Simulation summary

MnAl6Si2(10-10) surface [P-62m, No. 189], film 5.9 angstroms in thickness by optB86b-vdW → electron work function 4.26 eV
SrMgHfPt2 [I-4m2, No. 119] by LDA → average DOS within approximately ±0.2 eV of the Fermi level 0.634 states/eV per atom
TiAl6 [C2/m, No. 12] by HSE06 → average DOS within approximately ±0.2 eV of the Fermi level 0.509 states/eV per atom
Ag2TcBr6 [R-3, No. 148], free-standing 2D crystal, 2-layer by r²SCAN+rVV10 → cleaving energy 0.29 J m⁻²
MnFe2Ni [R-3m, No. 166] by MEAM (force field) → elastic tensor component C44 37.55 GPa, isotropic Poisson ratio (VRH) 0.359, aggregate compressional wave velocity V_P 5.433 km s⁻¹, polycrystalline transverse sound velocity 2.545 km s⁻¹, Debye temperature derived from elastic moduli 374.9 K
chalcopyrite CdGeP2 [I-42d, No. 122], Cd-site Fe, site fraction 1/8 by r2SCAN → substitutional energy 0.69 eV
Au8In(100) surface [C2/m, No. 12], film 8.6 angstroms in thickness by LDA → electron work function 5.09 eV
CaAu2Zn5(010) surface [Immm, No. 71], film 11.1 angstroms in thickness by HISS → electron work function 3.88 eV
Y3Pt2Ni [P2_1/m, No. 11], neutral Pt monovacancy (next to 2 Ni and 7 Y), 24-atom supercell by optB88-vdW → average DOS within approximately ±0.4 eV of the Fermi level 0.704 states/eV per atom
MgZnSe2 [Cm], neutral Mg vacancy (site 2 of 4), 32-atom cell by LDA (remark: doubtful) → total spin moment m_s of the cell 0.342 Bohr magnetons, maximum local spin moment 0.182 Bohr magnetons
Ti2TaBi, (110) film, about 12 Å thick, with Sb for the outermost Bi by SOGGA → average DOS within approximately ±0.2 eV of the Fermi level 0.868 states/eV per atom
ordered Sn0.8Ge0.2Te(100) surface [I4, No. 79], film 14.7 angstroms in thickness by LDA → valence band maximum below the vacuum level 4.68 eV
Sc3CAs(100) surface [Cmcm, No. 63], film 7.1 angstroms in thickness by HSE06 → theoretical E_gap 0.00 eV
SnGe2Si5 [Amm2] by HISS+SOC → theoretical width of the largest electronic gap close to E_F 0.494 eV, theoretical energy separation between the highest filled and lowest empty states 0.494 eV
Ag11CuSn3Sb [Pmm2, No. 25], neutral Ag monovacancy (site 6 of 6), 32-atom supercell, referenced to the pure elements by BEEF-vdW (remark: doubtful: it includes the strain energy of another functional's geometry) → defect formation enthalpy ΔH_f 0.22 eV
MgWPd6 [P4/mmm], neutral Pd vacancy (next to 2 Mg, 8 Pd and 2 W), 32-atom cell by r²SCAN+SOC → average DOS within approximately ±0.4 eV of the Fermi level 0.445 states/eV per atom
Fr2CrSe2 [Ibam, No. 72], Cr-site Cu, site fraction 1/6 by PBEsol → a 7.456 Å, b 14.51 Å, c-axis length 6.649 Å, mean dopant–neighbour distance over the 4 closest atoms 2.490 Å, ΔV/V (per-atom volumes) -1.090 %
AgCuF6(11-20) surface [R-3, No. 148], film 5.2 angstroms in thickness by PBEsol → ⟨d_NN⟩ 1.819 Å, separation of the film's two opposite outermost atomic planes 5.118 Å, shortest nearest-neighbor distance 1.719 Å
CaMnGe2O7 [C2, No. 5], neutral Mn antisite on the Ge site, 33-atom supercell by r2SCAN → theoretical width of the largest electronic gap close to E_F 0.849 eV, theoretical energy separation between the highest filled and lowest empty states 0.849 eV
IrCo5Al2 [Amm2] by r2SCAN → average DOS within approximately ±0.4 eV of the Fermi level 0.878 states/eV per atom, electron spin polarization in an energy window around E_F -68.94 %, maximum local spin moment 1.810 Bohr magnetons
Ti5Se8 [C2/m] by HSE06 (remark: doubtful: the k-mesh, or the interpolation on it, may be too coarse) → average DOS within approximately ±0.4 eV of the Fermi level 0.420 states/eV per atom
CaI2 [R-3m, No. 166], free-standing 2D crystal, 4-layer by HSE06+D3 → theoretical direct gap E_g,dir 5.382 eV
Ti4Nb2CN5 [C2/m, No. 12] by PET-OMAD-S (machine-learned potential) → bulk modulus B_0 260 GPa
BaAs3 [C2/m, No. 12] by RPA@r²SCAN → enthalpy of formation -0.74 eV per atom